{"compound": "an O vacancy near the interface of amorphous Al2O3 on ZnO(11-20)", "system": "2.3 Å into the amorphous Al2O3 from interface 2, at a site bonded to 3 Al", "method": "hybrid DFT (HSE06)", "remark": "one site in one model; one charge is only metastable; not converged with the cell's size; this method missed its lab check; includes rebonding", "vertical charge transition level above the ZnO VBM (charge 0 → +1) [eV]": 1.26, "relaxation energy after the vertical transition from charge 0 to +1 [eV]": 1.39, "ΔQ between the relaxed geometries of charge states +1 and 0 [amu^½ Å]": 4.5}